5-layer stack of H-MoTe2 in AbA BcB AbA CaC AbA stacking, stacking sequence read from the bottom up, capital letters denote anions by r2SCAN+rVV10 => lattice constant (fixed at the monolayer value) 3.536 Å